Simulation summary

compound & space group & case & theory & remark & result \\
\hline
ordered Cd0.5Zn0.5S0.75Se0.25 & P3m1 & phosphorus replacing sulfur (next to 3 Cd and 1 Zn), 8.33% P doping & AM05 & doubtful: the moment doesn't fit the electron count, so bands are partly filled on this k-mesh & total magnetic moment per cell 0.556 μ_B; maximum local spin moment 0.219 μ_B \\
Co2Ta & Fd-3m & nickel replacing cobalt, site fraction 1/16 & DFT (PBEsol) & doubtful & total magnetic moment per cell 3.378 μ_B \\
Zn2MgO3 & R3 & neutral magnesium vacancy defect (site 1 of 2), 24-atom supercell & DFT (PBEsol) & doubtful: the moment doesn't fit the electron count, so bands are partly filled on this k-mesh & total magnetic moment per cell 1.782 μ_B; maximum local spin moment 0.210 μ_B \\
PbIn6Sr3As5 & P31m & two solute atoms near each other & SCAN & doubtful & total magnetic moment per cell 0.340 μ_B; maximum local spin moment 0.054 μ_B \\
tetragonal γ-AlLiO2 & - & nitrogen replacing oxygen, 6.25% N doping & DFT (PBE) & - & total magnetic moment per cell 1 μ_B; maximum local spin moment 0.558 μ_B \\
ZrTiS3Se & P3m1 & Sb substituting for Zr, 1 in 4 & r2SCAN+D3(BJ) & doubtful & total magnetic moment per cell 0.125 μ_B; maximum local spin moment 0.020 μ_B \\
ordered In0.5GaAl0.5O3 & R3 & neutral aluminum vacancy defect, 40-atom supercell & r2SCAN meta-GGA & - & total magnetic moment per cell 3 μ_B; maximum local spin moment 0.525 μ_B \\
2H-WSe2 & P63/mmc & bromine replacing selenium, 6.25% Br doping, +1% biaxial strain in the (0001) plane & DFT (PBE) & doubtful & total magnetic moment per cell 0.112 μ_B; maximum local spin moment 0.036 μ_B \\
GeSi2N4 & Cc & C substituting for N (site 2 of 4), 6.25% C & DFT (PBEsol) & - & total magnetic moment per cell 1 μ_B; maximum local spin moment 0.224 μ_B \\
ScYSi2O7 & C2 & gallium replacing silicon, site fraction 1/6 & DFT-LDA & - & total magnetic moment per cell 1 μ_B; maximum local spin moment 0.423 μ_B \\
ordered In0.5Al1.5O3 & Cm & nitrogen replacing oxygen (site 4 of 6), 8.33% N doping & DFT (PBEsol) & - & total magnetic moment per cell 1 μ_B; maximum local spin moment 0.400 μ_B \\
TiNi4SiO8 & F-43m & antimony replacing nickel, site fraction 1/8 & DFT (PBEsol) & - & total magnetic moment per cell 13 μ_B; maximum local spin moment 1.508 μ_B \\